{"compound": "oxygen vacancy in amorphous In–Ga–Zn–O (In:Ga:Zn = 3:1:2)", "system": "168-atom model no. 3", "method": "HISS + transition-state theory with r2SCAN prefactors", "remark": "a learned potential made the glass; not checked against measurements; corrected for the glass's own relaxation", "log10 of the defect's diffusivity in cm²/s (charge +2, at 100 °C)": -22.1, "log10 of the defect's diffusivity in cm²/s (charge +2, at 200 °C)": -17.7, "log10 of the defect's diffusivity in cm²/s (charge +2, at 300 °C)": -14.8, "log10 of the defect's diffusivity in cm²/s (charge +2, at 400 °C)": -12.8}
{"compound": "interstitial hydrogen in amorphous indium tin zinc oxide (In:Sn:Zn = 1:1:1)", "system": "150-atom model no. 5", "method": "DD-PBE0 + transition-state theory with r2SCAN prefactors", "remark": "a learned potential made the glass; the activation energy is too high, to judge by measurements on In-Ga-Zn oxides", "log10 of the defect's diffusivity in cm²/s (charge +1, at 100 °C)": -19.4, "log10 of the defect's diffusivity in cm²/s (charge +1, at 200 °C)": -15.3, "log10 of the defect's diffusivity in cm²/s (charge +1, at 300 °C)": -12.7, "log10 of the defect's diffusivity in cm²/s (charge +1, at 400 °C)": -11.0}
{"compound": "H_i defect in amorphous In-Si oxide, cation ratio In:Si = 14:1", "system": "152-atom model no. 6", "method": "HSE06 (relaxed in HSE06) + transition-state theory with r2SCAN prefactors", "remark": "a learned potential made the glass; the activation energy is too high, to judge by measurements on In-Ga-Zn oxides", "log10 of the defect's diffusivity in cm²/s (charge +1, at 100 °C)": -18.8, "log10 of the defect's diffusivity in cm²/s (charge +1, at 200 °C)": -15.0, "log10 of the defect's diffusivity in cm²/s (charge +1, at 300 °C)": -12.6, "log10 of the defect's diffusivity in cm²/s (charge +1, at 400 °C)": -10.9}
{"compound": "oxygen vacancy in amorphous indium–gallium oxide (In:Ga atomic ratio 3:1)", "system": "180-atom model no. 6", "method": "HSE06 (relaxed in HSE06) + transition-state theory with r2SCAN prefactors", "remark": "a learned potential made the glass; not checked against measurements; corrected for the glass's own relaxation", "log10 of the defect's diffusivity in cm²/s (charge +2, at 100 °C)": -17.4}
{"compound": "H_i defect in amorphous In-Mg oxide, cation ratio In:Mg = 5:1", "system": "145-atom model no. 1", "method": "r2SCAN + transition-state theory", "remark": "a learned potential made the glass; the activation energy is too high, to judge by measurements on In-Ga-Zn oxides", "log10 of the defect's diffusivity in cm²/s (charge +1, at 100 °C)": -19.8, "log10 of the defect's diffusivity in cm²/s (charge +1, at 200 °C)": -16.1, "log10 of the defect's diffusivity in cm²/s (charge +1, at 300 °C)": -13.8, "log10 of the defect's diffusivity in cm²/s (charge +1, at 400 °C)": -12.1}
{"compound": "H interstitial in amorphous InGaZnO4 (cooling rate 3 K/ps)", "system": "168-atom model no. 6", "method": "HISS + transition-state theory with r2SCAN prefactors", "remark": "a learned potential made the glass; the activation energy is too high, to judge by measurements", "log10 of the defect's diffusivity in cm²/s (charge +1, at 100 °C)": -21.3, "log10 of the defect's diffusivity in cm²/s (charge +1, at 200 °C)": -17.1, "log10 of the defect's diffusivity in cm²/s (charge +1, at 300 °C)": -14.4, "log10 of the defect's diffusivity in cm²/s (charge +1, at 400 °C)": -12.5}
{"compound": "interstitial H in amorphous In-Ge oxide (In:Ge = 5:1)", "system": "155-atom sample no. 4", "method": "HSE06 (relaxed in HSE06) + transition-state theory with r2SCAN prefactors", "remark": "a learned potential made the glass; the activation energy is too high, to judge by measurements on In-Ga-Zn oxides", "log10 of the defect's diffusivity in cm²/s (charge +1, at 100 °C)": -17.4, "log10 of the defect's diffusivity in cm²/s (charge +1, at 200 °C)": -14.1, "log10 of the defect's diffusivity in cm²/s (charge +1, at 300 °C)": -12.0, "log10 of the defect's diffusivity in cm²/s (charge +1, at 400 °C)": -10.5}
{"compound": "H_i defect in amorphous Ga-Zn oxide, cation ratio Ga:Zn = 1:2", "system": "156-atom model no. 3", "method": "r2SCAN + transition-state theory", "remark": "a learned potential made the glass; the activation energy is too high, to judge by measurements", "log10 of the defect's diffusivity in cm²/s (at 100 °C, Fermi level at the conduction band minimum, with trapping at charge -1)": -17.2}
{"compound": "interstitial H in amorphous In2O3 (in cells of 150 atoms)", "system": "150-atom model no. 6", "method": "r2SCAN + transition-state theory", "remark": "a learned potential made the glass; the activation energy is too high, to judge by measurements on In-Ga-Zn oxides", "log10 of the defect's diffusivity in cm²/s (charge +1, at 100 °C)": -20.3, "log10 of the defect's diffusivity in cm²/s (charge +1, at 200 °C)": -16.2, "log10 of the defect's diffusivity in cm²/s (charge +1, at 300 °C)": -13.5, "log10 of the defect's diffusivity in cm²/s (charge +1, at 400 °C)": -11.6}
{"compound": "H_i defect in amorphous In-Hf oxide, cation ratio In:Hf = 5:1", "system": "155-atom model no. 4", "method": "HISS + transition-state theory with r2SCAN prefactors", "remark": "a learned potential made the glass; the activation energy is too high, to judge by measurements on In-Ga-Zn oxides", "log10 of the defect's diffusivity in cm²/s (at 100 °C, Fermi level at the conduction band minimum, with trapping at charge -1)": -21.0, "log10 of the defect's diffusivity in cm²/s (at 200 °C, Fermi level at the conduction band minimum, with trapping at charge -1)": -16.8, "log10 of the defect's diffusivity in cm²/s (at 300 °C, Fermi level at the conduction band minimum, with trapping at charge -1)": -14.0, "log10 of the defect's diffusivity in cm²/s (at 400 °C, Fermi level at the conduction band minimum, with trapping at charge -1)": -12.1}
{"compound": "interstitial hydrogen in amorphous indium silicon zinc oxide (In:Si:Zn = 3:1:2)", "system": "averaged over samples", "method": "HSE06 + transition-state theory with r2SCAN prefactors", "remark": "a learned potential made the glass; the activation energy is too high, to judge by measurements on In-Ga-Zn oxides", "log10 of the defect's diffusivity in cm²/s (at 100 °C, Fermi level at the conduction band minimum, with trapping at charge -1)": -17.5, "log10 of the defect's diffusivity in cm²/s (at 200 °C, Fermi level at the conduction band minimum, with trapping at charge -1)": -14.1, "log10 of the defect's diffusivity in cm²/s (at 300 °C, Fermi level at the conduction band minimum, with trapping at charge -1)": -12.0, "log10 of the defect's diffusivity in cm²/s (at 400 °C, Fermi level at the conduction band minimum, with trapping at charge -1)": -10.4}
{"compound": "H_i defect in amorphous Sn-Zn oxide, cation ratio Sn:Zn = 1:2", "system": "154-atom model no. 5", "method": "HISS + transition-state theory with r2SCAN prefactors", "remark": "a learned potential made the glass; the activation energy is too high, to judge by measurements on In-Ga-Zn oxides", "log10 of the defect's diffusivity in cm²/s (at 100 °C, Fermi level at the conduction band minimum, with trapping at charge -1)": -22.7, "log10 of the defect's diffusivity in cm²/s (at 200 °C, Fermi level at the conduction band minimum, with trapping at charge -1)": -18.1, "log10 of the defect's diffusivity in cm²/s (at 300 °C, Fermi level at the conduction band minimum, with trapping at charge -1)": -15.1, "log10 of the defect's diffusivity in cm²/s (at 400 °C, Fermi level at the conduction band minimum, with trapping at charge -1)": -13.0}
{"compound": "interstitial H in amorphous Ga-Zn oxide (Ga:Zn = 1:5)", "system": "150-atom sample no. 2", "method": "HISS + transition-state theory with r2SCAN prefactors", "remark": "a learned potential made the glass; the activation energy is too high, to judge by measurements", "log10 of the defect's diffusivity in cm²/s (at 100 °C, Fermi level at the conduction band minimum, with trapping at charge -1)": -23.2, "log10 of the defect's diffusivity in cm²/s (at 200 °C, Fermi level at the conduction band minimum, with trapping at charge -1)": -18.4, "log10 of the defect's diffusivity in cm²/s (at 300 °C, Fermi level at the conduction band minimum, with trapping at charge -1)": -15.3, "log10 of the defect's diffusivity in cm²/s (at 400 °C, Fermi level at the conduction band minimum, with trapping at charge -1)": -13.0}
{"compound": "H_i in amorphous Ga2O3", "system": "180-atom model no. 6", "method": "r2SCAN + transition-state theory", "remark": "a learned potential made the glass; the activation energy is too high, to judge by measurements", "log10 of the defect's diffusivity in cm²/s (charge +1, at 100 °C)": -22.5, "log10 of the defect's diffusivity in cm²/s (charge +1, at 200 °C)": -18.1, "log10 of the defect's diffusivity in cm²/s (charge +1, at 300 °C)": -15.2, "log10 of the defect's diffusivity in cm²/s (charge +1, at 400 °C)": -13.2}
{"compound": "oxygen vacancy in amorphous In–Ga–Zn–O (In:Ga:Zn = 2:1:2)", "system": "averaged over samples", "method": "DD-PBE0 + transition-state theory with r2SCAN prefactors", "remark": "a learned potential made the glass; not checked against measurements", "log10 of the defect's diffusivity in cm²/s (charge +2, at 100 °C)": -21.2}
{"compound": "interstitial hydrogen in amorphous indium gallium zinc oxide (In:Ga:Zn = 2:1:3)", "system": "162-atom model no. 3", "method": "HSE06 + transition-state theory with r2SCAN prefactors", "remark": "a learned potential made the glass; the activation energy is too high, to judge by measurements", "log10 of the defect's diffusivity in cm²/s (charge +1, at 100 °C)": -16.5, "log10 of the defect's diffusivity in cm²/s (charge +1, at 200 °C)": -13.2, "log10 of the defect's diffusivity in cm²/s (charge +1, at 300 °C)": -11.1, "log10 of the defect's diffusivity in cm²/s (charge +1, at 400 °C)": -9.6}
{"compound": "oxygen vacancy in amorphous In–Ga–Zn–O (In:Ga:Zn = 2:1:1)", "system": "171-atom model no. 2", "method": "DD-PBE0 + transition-state theory with r2SCAN prefactors", "remark": "a learned potential made the glass; not checked against measurements; corrected for the glass's own relaxation", "log10 of the defect's diffusivity in cm²/s (charge +2, at 100 °C)": -17.3, "log10 of the defect's diffusivity in cm²/s (charge +2, at 200 °C)": -13.7, "log10 of the defect's diffusivity in cm²/s (charge +2, at 300 °C)": -11.4}